Formula & System & Functional & Remark & Result \\
\hline
Ga on Hf's site near the interface of amorphous HfO2 on amorphous InGa3Zn2O8 & 5.8 Å into the amorphous HfO2 from interface 2, at a site bonded to 7 O & HISS & one site in one model; shallow levels aren't counted; includes a wider rearrangement of the stack & stable charge with the Fermi level at the VBM of amorphous InGa3Zn2O8 1 e; stable charge with the Fermi level at the CBM of amorphous InGa3Zn2O8 -1 e \\
ZrF4(100) in the β phase & reaction Zr(OH)2* + F* + H2O(g) → Zr(OH)3* + HF(g) at a top Zr atom (originally bonded to 6 F), 1.54 nm² cell & r2SCAN+rVV10 & not checked against measurements & reaction energy of the ligand's uptake 0.40 eV \\